First-principles data

Ag on Ti's site in tetragonal SrTiO3 [I4/mcm] (charge -1, spin 1, about C1 symmetry, nucleus: Ti with 6 O at 1.88 to 2.04 Å, 3.94 Å from the atom with the most spin) was studied in PBEsol on HSE06 geometries (remark: hardly checked against measurements for such a metal; some of the distortion may be the host's own), where its isotropic HFCC of titanium-47 equals -4.64 MHz and its axial component of the ⁴⁷Ti hyperfine tensor, (A∥ − a$_{iso}$)/2 equals -1.25 MHz.
Within DFT-HSE06, a substitutional manganese impurity at the titanium site in rutile titanium(IV) oxide (charge +1, spin 2, about C1 symmetry, nucleus: Ti with 6 O at 1.81 to 2.19 Å, 3.82 Å from the atom with the most spin, mean of 2 alike) (remark: hardly checked against measurements for such a metal; a lower, rearranged state exists) is found to have an isotropic HFCC of titanium-47 of 0.60 MHz and an axial component of the ⁴⁷Ti hyperfine tensor, (A∥ − a$_{iso}$)/2 of 0.03 MHz.
The titanium-scandium pair (Ti$_{Mg}$–Sc$_{Mg}$) in B1 magnesium monoxide (charge 0, spin 3/2, about C2v symmetry, nucleus: Ti with 6 O at 2.17 to 2.23 Å, part of the defect and with the most spin) was studied in DD-PBE0 on HSE06 geometries (remark: transition-metal guests' couplings missed their lab check; much of the isotropic part may be the PAW potential's error; the orbital term is left out, and may be large), where its isotropic HFCC of titanium-47 equals 25.7 MHz.
The titanium-chlorine pair (Ti$_{Si}$–Cl$_{C}$) in 4H-carborundum (4H polytype, charge +1, spin 1, on the quasi-cubic site of C and the quasi-cubic site of Si, about Cs symmetry, nucleus: Ti with 4 C at 1.96 to 2.38 Å, 1 Cl at 2.41 Å and 1 Si at 2.63 Å, part of the defect and with the most spin) was studied in PBEsol on HSE06 geometries (remark: transition-metal guests' couplings missed their lab check; the ground state is unsure; much of the isotropic part may be the PAW potential's error; the orbital term is left out, and may be large), where its isotropic HFCC of titanium-47 equals 11.8 MHz.
Within DD-PBE0 on HSE06 geometries, S on O's site next to Ti on Hf's site in monoclinic HfO2 [P21/c] (charge -2, spin 1, on the O site with 3 Hf at a mean 2.08 Å, about C1 symmetry, nucleus: Ti with 6 O at 2.16 to 2.31 Å and 1 S at 2.33 Å, part of the defect and with the most spin) (remark: transition-metal guests' couplings missed their lab check; much of the isotropic part may be the PAW potential's error; the orbital term is left out, and may be large) is found to have an isotropic HFCC of titanium-47 of 35.4 MHz.